Sn$_2$GeSSe$_5$, In$_{Sn}$ center (next to 2 S and 4 Se) in a sheet, 16.7% In substitution; revPBE+D3(BJ) (remark: doubtful); net μ$_{spin}$ per cell: 1 μ_B
rhombohedral ordered Na$_{0.5}$Li$_{0.5}$TaO$_3$ (space group R3), V$_{Ta}$ (q = 0) center (site 1 of 2), 40 atoms per supercell; PBE; net μ$_{spin}$ per cell: 1 μ_B; maximum atom-resolved spin moment: 0.262 μ_B